Computed values

Crystal & Symmetry & Case & Theory & Result \\
\hline
Sc3PdAg2 & P4/mmm & (110) surface, 9.4 Å film & HSE & calculated E_gap 0.00 eV \\
NbPt6In & P4/mmm & neutral In vacancy, 32-atom cell & r2SCAN+SOC & near-Fermi-level density of states (DOS, window half-width ≈ 0.4 eV) 0.479 states/eV per atom \\
GeSbTe3 & R3m, #160 & two-dimensional (2D) nanosheet, N = 3 layers & r2SCAN+rVV10 & near-Fermi-level density of states (DOS, window half-width ≈ 0.2 eV) 0.451 states/eV per atom \\
Cs2AgAuCl4F2 & Fmmm, #69 & - & OFR2 & electron band mass 0.98 m0 \\
Bi2Sb4O8BrCl & I4/mmm, #139 & - & r²SCAN & V/N 16.7 Å³/atom \\
CdHg4S2Se3 & Imm2, #44 & - & Stillinger-Weber (force field) & lowest Γ-point phonon frequency excluding acoustic modes (imaginary reported as negative) 39.98 cm-1 \\
Zr3N2 & Immm, #71 & - & PET-OMat-S (machine-learned potential) & bulk modulus B 174 GPa \\
Ga3AlB4N8 & Cm & neutral Ga vacancy (site 1 of 2), 32-atom cell & Hartree-Fock & total magnetization of the cell 1 μ_B; largest local magnetic moment (spin contribution) 0.714 μ_B \\